First-principles data

FrAlGe (P4/nmm) by PBEsol => lowest optical phonon at the zone centre (negative if imaginary) 39.95 cm⁻¹
rhombohedral HgSbAs (R3m, no. 160) by PBEsol => lowest optical phonon at the zone centre (negative if imaginary) 46.03 cm⁻¹
rhombohedral ScInSe₂ (R3m, no. 160) by SevenNet-0 (machine-learned potential) => lowest optical phonon at the zone centre (negative if imaginary) 41.05 cm⁻¹
TlCdCrCl6 (P312) by PBEsol => lowest optical phonon at the zone centre (negative if imaginary) 31.54 cm⁻¹
trigonal LaNiO₆I (P312, no. 149) by CHGNet 0.3.0+D3(BJ) (machine-learned potential) => lowest optical phonon at the zone centre (negative if imaginary) 85.62 cm⁻¹
orthorhombic ordered Hg₀.₄Zn₀.₆Se (Imm2, no. 44) by SevenNet-0 (machine-learned potential) => lowest optical phonon at the zone centre (negative if imaginary) 26.17 cm⁻¹
BaSr2Au6 (P6/mmm) by PBEsol => lowest optical phonon at the zone centre (negative if imaginary) 30.36 cm⁻¹
Ca5Au4In (P4/mmm) by PET-OMAD-S (machine-learned potential) => lowest optical phonon at the zone centre (negative if imaginary) 33.90 cm⁻¹
monoclinic ordered Ga₀.₅Al₀.₅P₀.₅Sb₀.₅ (P2/m, no. 10) by PET-OMat-S+D3(BJ) (machine-learned potential) => lowest optical phonon at the zone centre (negative if imaginary) 13.13 cm⁻¹
tetragonal Ta₂Co₂AlSb (I-42d, no. 122) by PBEsol => lowest optical phonon at the zone centre (negative if imaginary) 100.5 cm⁻¹
quaternary Heusler CrFeCoGe (F-43m) by SevenNet-0 (machine-learned potential) => lowest optical phonon at the zone centre (negative if imaginary) 42.86 cm⁻¹
monoclinic TaW₅ (C2/m, no. 12) by PBEsol => lowest optical phonon at the zone centre (negative if imaginary) 135.8 cm⁻¹